homogeneous gas reaction in which Pt(CH2CHCH2)2 oxidatively adds GeH4 to afford PtH(CH2CHCH2)2(GeH3) / transition-state theory with Eckart tunneling on PW6B95-D3(BJ)//ωB97X-D3(BJ) (remark: the same calculation in ωB97M-V missed its lab check on rates; may be far slower at low pressure) / log₁₀ of the rate coefficient in cm³ molecule⁻¹ s⁻¹ at 100 °C in the high-pressure limit: -18.7 / log₁₀ of the rate coefficient in cm³ molecule⁻¹ s⁻¹ at 200 °C in the high-pressure limit: -17.5 / log₁₀ of the rate coefficient in cm³ molecule⁻¹ s⁻¹ at 300 °C in the high-pressure limit: -16.7 / log₁₀ of the rate coefficient in cm³ molecule⁻¹ s⁻¹ at 400 °C in the high-pressure limit: -16.1
Si(100)-(2×1), with one F on each dimer atom, C atom (bonded to 3 H and N; C-N 1.44 Å; one of 6 alike) of intact adsorbed Zr(NMe2)4, coverage 0.85 per nm² / r2SCAN ΔSCF on r2SCAN+rVV10 geometries (remark: its lab check passed, but had no case like this; at best metastable, as a reacted form is lower) / binding energy Eb of the carbon 1s level with respect to the vacuum level of the surface without adsorbates (calibrated to one measured line): 291.53 eV
H transfer to the surface, SiH2OC(CH3)(CHC(CH3)(O))* → SiHOC(CH3)(CHC(CH3)(O))* + H*, on Ir(100) / harmonic transition-state theory on RPBE//rev-vdW-DF2 (remark: the saddle is mainly another motion than the bond's breaking) / log10 of the rate constant of the forward reaction in s⁻¹ at 200 °C: 10.3 / log10 of the rate constant of the forward reaction in s⁻¹ at 300 °C: 10.8 / log10 of the rate constant of the forward reaction in s⁻¹ at 400 °C: 11.2 / base-10 logarithm of the per-site reverse rate constant in s⁻¹ at 300 °C and unit coverages: 0.3
reaction iPr-amd* → CH3CH(CH3)NC(CH3)NC(CH3)CH3* + H* on Al-terminated NiAl(100), iPr-amd: N,N'-diisopropylacetamidinate / r2SCAN+rVV10//rev-vdW-DF2 (remark: not checked against measurements) / reaction energy E_rxn, non-interacting separate adsorbates: -0.12 eV
a rearranged form of amorphous SiO2 with free OH, after adsorbing 4.1 HCl per nm², 1.45 nm² cell / r2SCAN+rVV10 (remark: a rebuilt layer, which a real surface needn't reach; one patch of a glass that a learned potential made) / vacuum level offset between the modified and unmodified surfaces (modified minus unmodified), referenced to the bulk-like region of the slab: 0.59 eV
gaseous TaHCl3, name: trichlorohydridotantalum / binary-encounter-Bethe (BEB) theory on G0W0 levels//ωB97X-D3(BJ) (remark: not checked against measurements) / total ionization cross section at an incident electron energy of 50 eV: 14.8 Å² / total ionization cross section at an incident electron energy of 70 eV: 15.3 Å² / total ionization cross section at an incident electron energy of 100 eV: 14.6 Å² / total ionization cross section at an incident electron energy of 200 eV: 11.3 Å² / total ionization cross section at an incident electron energy of 500 eV: 6.47 Å² / total ionization cross section at an incident electron energy of 1000 eV: 3.88 Å²
MgZn3Se4 [P-43m], Ge on Se's site, an ordered alloy / hybrid DFT (HSE06) (remark: this charge state isn't settled) / closest germanium–selenium distance, charge state +4: 2.52 Å / Δr(Ge) from the lattice site, q = +4: 2.51 Å / closest germanium–zinc distance, charge state +1: 2.41 Å / Δr(Ge) from the lattice site, q = +1: 0.73 Å / closest germanium–zinc distance, charge state 0: 2.42 Å / Δr(Ge) from the lattice site, q = 0: 0.14 Å
reaction Al(iPr-amd)I* → AlI* + iPr-amd* on Al/Cu-terminated θ-CuAl2(101), iPr-amd: N,N'-diisopropylacetamidinate / harmonic transition-state theory on rev-vdW-DF2 (remark: this method missed its lab check on barriers) / log10 of the rate constant of the forward reaction in s⁻¹ at 200 °C: -0.6 / log10 of the rate constant of the forward reaction in s⁻¹ at 300 °C: 1.6 / log10 of the rate constant of the forward reaction in s⁻¹ at 400 °C: 3.2 / base-10 logarithm of the per-site reverse rate constant in s⁻¹ at 300 °C and unit coverages: 4.1
bilayer of HfSSe (S-Hf-Se from the bottom) sliding from AbC AbC to AbC BcA stacking, stacking written from the bottom layer up, anion sites capitalized / r2SCAN+rVV10 (remark: not checked against measurements) / magnitude of ΔV across a lone HfSSe layer on this lattice: 0.055 V / shift in the vacuum electrostatic potential step, Δ(V_above − V_below): -41.8 mV / switchable 2D polarization (half the absolute change in out-of-plane dipole moment per unit area): 0.185 pC/m / AbC AbC-stacked interlayer binding energy: 17.31 meV/Å^2 / interlayer sliding barrier out of the AbC AbC stacking: 25.40 meV per unit cell / Eb per area for sliding from AbC AbC stacking order: 2.158 meV/Å^2
amorphous InGaZnO4 generated with a cooling rate of 270 K/ps, Zn atom (neighbours O at 1.91 and 1.94 Å; H at 1.55 Å; nearest metal Zn at 2.95 Å; 1.55 Å from the defect) at an O vacancy with one H 2.1 Å away (charge -1; as H on metal; the missing O was bonded to 1 Ga and 3 Zn; the metals nearest to the vacant site are Ga at 1.7 Å, Zn at 1.8 Å, Zn at 2.0 Å, Zn at 2.6 Å and Zn at 2.7 Å) / LAK ΔSCF on r2SCAN geometries (remark: not checked against measurements; a learned potential made the glass; it may ionize in a larger cell; metals trap two of the electrons, and in HSE06 such forms are almost never as stable as charge +1; includes a lasting rearrangement of the glass; without the cell's charged background, about 0.2 eV higher per unit of positive charge) / EB(Zn 2p) − ⟨EB(Zn 2p, defect-free film)⟩: 0.12 eV
gas-phase ligand exchange MoO2(acac)2 + Al(CH3)3 → MoO2(acac)(CH3) + Al(acac)(CH3)2, acac: acetylacetonate / ωB97X-D3(BJ) / change in entropy from reactants to products at 298 K and 1 bar: 6.6 J/(mol K) / ΣZPE(products) − ΣZPE(reactants): 5.6 kJ/mol
GaN, (As(N) + Cd(Ga)) complex, charge 0, spin 1/2, about Cs symmetry, nucleus: Ga with 4 N at 1.93 to 1.95 Å, 4.93 Å from the atom with the most spin, mean of 2 alike / PBEsol on HSE06 geometries / CQ(⁶⁹Ga): -5.42 MHz / Voronoi spin population of the atom: 0.005 electrons
a bilayer of α-In2Se3-type In2S3 (fourfold side up) on α-In2Se3-type In2S3 (fourfold side down) sliding from AbBcA BaCcB to AbBcA CbAaC stacking, at +2% biaxial strain, sites lettered from the bottom, anions in capitals / DFT (LDA) (remark: not checked against measurements; the LDA lacks long-range dispersion) / interlayer adhesion energy: 10.79 meV/Å^2
Cu [Fm-3m], Al-W pair (Al on Cu's site and W on Cu's site), 108-site supercell / PBEsol on rescaled r2SCAN geometries (remark: the same calculation in r2SCAN missed its lab check on indium's pairs in Cu and Ag) / E_bind for the most energetically favourable geometry found (positive if bound): 0.041 eV
F-43m phase of BAs with Be-for-B substitution at 3.12% of the B positions (doping level 1.1×10²¹ cm⁻³), periodic dopants in the neutral charge state, lattice vectors of the r2SCAN-relaxed undoped host, spin-orbit effects omitted / TASK on r2SCAN geometries (remark: not checked against measurements) / energy shift of the top of the valence band on doping, with the cores of the host atoms lined up: 0.136 eV / spectral weight retained by the valence band edge: 97 % / Be contribution to the valence band maximum: 2.0 % / ΔE_CBM (doped minus undoped, host cores aligned): 0.084 eV / unfolded weight at the conduction band edge Ec: 98 % / Be character of the CBM: 0.7 %
W [#223], Sn(W) defect, most stable of the symmetry-inequivalent sites / DFT (r2SCAN) (remark: not checked against measurements) / heat of solution of Sn from bulk tin: 1.60 eV
Ga2O3 with an amorphous structure, O atom (neighbours Ga at 1.82 Å (which has 4 O), Ga at 1.88 Å (5 O), Ga at 1.93 Å (4 O); 2.4 Å from the defect) at an O vacancy holding one H (charge -1; as H on metal; the missing O was bonded to 3 Ga; nearest metals Ga at 1.4 Å, Ga at 1.5 Å, Ga at 2.6 Å, Ga at 2.8 Å and Ga at 3.4 Å) / DFT (r2SCAN) (remark: such values missed their lab check; a learned potential made the glass; the structure isn't a minimum in HSE06; metals trap two of the electrons) / ¹⁷O QCC (C_Q): 5.84 MHz / quadrupolar asymmetry parameter ηQ: 0.42
rutile O2Ti [#136], H(i) defect, total spin moment of 0 μB in the +1 charge state and 1 μB in the 0 charge state / HISS (remark: depends on the cell's size; from an extrapolated curve; such values missed their lab check) / ΔE_rel at q = 0, initial geometry q = +1: 1.20 eV / Huang–Rhys factor S for relaxation in charge state 0 from the geometry of charge state +1: 22
a-InZnO (In:Zn = 1:2), In atom (bonded to 6 O; 3.40 Å from the defect) at an O vacancy with two H 4.1 and 4.2 Å away (charge 0; as two H on metals; the missing O was bonded to 4 In; the metals nearest to the vacant site are In at 2.3 Å, In at 2.6 Å, In at 2.6 Å, In at 2.8 Å and Zn at 3.0 Å) / DFT (r2SCAN) (remark: not checked against measurements; a learned potential made the glass; with the core hole its sign may differ) / initial-state chemical shift of the In 1s binding energy from its mean in the defect-free film: -0.17 eV / initial-state In 1s core-level binding energy shift relative to the same atom in the defect-free structure: -0.16 eV
monoclinic HfO2(-111) hydroxylated to 2.3 bridged and 2.3 terminal OH groups/nm², N atom (in C16H41HfN4; bonded to 2 C and Hf; one of 3 alike) of reacted Hf(NEt2)4 (turned into C16H41HfN4 (with H from the slab, on O)), surface coverage 0.57 nm⁻² / r2SCAN+rVV10 (remark: other products may be lower) / r(N-C): 1.45 Å / r(N-Hf): 2.09 Å / height along the surface normal, measured from the adsorbate-free slab's topmost heavy atom: 1.6 Å
the sublimation Ti2(iPr-amd)2Cl6(s) → Ti2(iPr-amd)2Cl6(g), molecular crystal, space group P21/c, 2 formula units per primitive cell / rev-vdW-DF2 (remark: this method missed its lab check on differences between like compounds) / change in zero-point vibrational energy (ZPVE) upon sublimation: -2.1 kJ/mol
NTa [#189], P(i) defect, host N forced off its site and replaced there by P, exposed to 1 bar PH3 + 1 bar H2, compound formation suppressed / RPBE on rescaled r2SCAN geometries (remark: not checked against measurements; the small cell strains the interstitial, raising its energy) / log10 of the phosphorus solubility (atoms per host atom) at 100 °C: -61.5 / log10 of the phosphorus solubility (atoms per host atom) at 400 °C: -33.8 / log10 of the phosphorus solubility (atoms per host atom) at 800 °C: -20.9
amorphous indium gallium zinc oxide with an atomic ratio of In:Ga:Zn = 10:1:1, random atom, non-defective / r2SCAN ΔSCF (remark: not checked against measurements; a learned potential made the glass) / O 1s BE shift vs. the defect-free film's O mean (average of the 14 sites with 3 In as bonded neighbors): -0.32 eV / ΔEB(O 1s) averaged over the 7 sites with a first coordination shell of 3 In and 1 Ga, measured from the mean O value in the film without defects: 0.22 eV / ΔEB(O 1s) averaged over the 6 sites with a first coordination shell of 3 In and 1 Zn, measured from the mean O value in the film without defects: 0.22 eV / O 1s BE shift vs. the defect-free film's O mean (average of the 19 sites with 4 In as bonded neighbors): 0.09 eV / ΔEB(Zn 2p) relative to the Zn average in the defect-free film (mean of 14 sites): -0.05 eV / minimum ΔEB(Zn 2p) over 14 sites, referenced to the mean for Zn in the defect-free film: -0.55 eV
reaction cyclo[CCHCHCHCHCH]* → cyclo[CCCHCHCHCH]* + H* on Ru/Si-terminated CsCl-type RuSi(110) precovered with 12.3 Si per nm², surface cell area 0.97 nm² / harmonic transition-state theory on RPBE//rev-vdW-DF2 (remark: the surface itself rearranges; the barrier may be too high, as the path starts above the reactants' lowest state) / log10 of the rate constant of the forward reaction in s⁻¹ at 200 °C: 4.3 / log10 of the rate constant of the forward reaction in s⁻¹ at 300 °C: 5.7 / log10 of the rate constant of the forward reaction in s⁻¹ at 400 °C: 6.7
GaSb, v(Sb) defect, total spin moment of 0 μB in the +1 charge state and 1 μB in the 0 charge state / HISS (remark: one charge is never the lowest (negative U)) / ΔQ in the one-dimensional configuration coordinate diagram (+1/0): 6.08 amu^½ Å / largest single-atom relaxation between charge states +1 and 0: 0.65 Å
a free-standing (110) film of 8 cation layers cut from monoclinic (P21/c) Hf0.5Zr0.5O2, Hf and Zr in alternate planes, with 3 × (O added as a peroxide) on each face per 38 Å² cell / r2SCAN+rVV10 (remark: not checked against measurements; the k-mesh can miss a band edge) / bulk-referenced EA on the higher-vacuum-level side of the slab: 4.10 eV / χ (bulk CBM, lower-E_vac side): 3.60 eV
zinc-blende InP [F-43m], Mg on In's site next to P on In's site, charge +1, Cs symmetry / RPBE at r2SCAN's lattice (remark: further local modes may be missing) / mean separation of the defect's phosphorus atom from 4 neighbouring phosphorus atoms in a cell of 64 lattice sites sampled at one k-point: 2.260 Å / ⟨d(Mg–P)⟩ (defect Mg, 3 neighbors, 64-site cell, 1 k-point): 2.502 Å
H_i near the a-La2O3/a-SiO2 interface, 4.0 Å from interface 1 in a-La2O3, bonded to 1 O for q = +2 and to 2 La for q = -1 / hybrid DFT (HSE06) (remark: one site in one model; the H stays a proton, with its electrons on the stack's own atoms; a charge may be bound only by the small cell; its depth differs with its charge; this method missed its lab check) / Hubbard U of the defect level, U_eff, with q = 0 as the middle charge state: -1.78 eV
NH3(ads) → NH2(ads) + H(ads) on Ru(10-15) with 1.2 nm⁻² of preadsorbed 2,3-dimethylbutadiene, 1.69 nm² cell, dmbd: 2,3-dimethylbutadiene / rev-vdW-DF2 (remark: this method missed its lab check on clean surfaces' barriers; the clean surface's cell may differ in width) / coverage-induced shift of the transition-state energy from its clean-surface value, both relative to the gas phase: 0.04 eV
CH3 on Mo(321) with 3.6 preadsorbed N(CH3)2 per nm², surface cell area 1.11 nm² / rev-vdW-DF2 / shortest interfacial C–Mo bond, adsorbate C to surface Mo: 2.26 Å / shortest interfacial H–Mo bond, adsorbate H to surface Mo: 2.17 Å / longest C-H bond length in the adsorbate: 1.13 Å
the aqueous cleavage of the Mo-N bond of MoO2(OH)-NHMoO2OH (a cluster model of the oxidised surface of a nitride of Mo) by HCl, 3 further explicit waters, etchant at 1 mol/L, its parts already together, a path on which the metal first binds the new group / PBE0-D3(BJ)/SMD//B3LYP-D4 (remark: this method missed its lab check; the change with temperature is unreliable; the metal has fewer neighbors than in many solids, so may react far more easily than its film; the metal may hold too few waters; ωB97M-V's barriers on metals are below measured ones; forms with a further bridge, which can be much lower, were left out) / per-bond log10 TST rate (rate in s⁻¹) for 1 M preassociated etchant at T = 80 °C: 10.2
In2O3 (Ia-3) doped with bromine to 9.5×10²⁰ cm⁻³ (2.08% of the oxygen sites), periodic dopants in the neutral charge state, lattice vectors of the r2SCAN-relaxed undoped host, spin-orbit effects omitted / DFT (r2SCAN) (remark: not checked against measurements) / εF − εc: 1.200 eV